{"compound": "CsRbCd2SbAs", "space_group": "Amm2", "method": "PBEsol", "calculated band gap Eg [eV]": 0.00}
{"compound": "YRh2AlGe", "space_group": "P4/nmm", "method": "HSE06", "remark": "doubtful: it includes the strain energy of another functional's geometry", "E_f [eV/atom]": -1.13}